Calculated properties

Crystal & Symmetry & Case & Functional & Remark & Calculated energy gap [eV] & lab value \\
\hline
(110)-oriented InN surface & F-43m & slab thickness = 8.8 Å & DFT (PBE) & - & 0.5 & bulk InN (zincblende, F-43m): band gap 0.61 eV (direct) \\
Hg2Te3Zn & C2 & - & PBE0@PBE & doubtful: the k-points may have missed a band edge, or a crossing of bands & 1.4 & - \\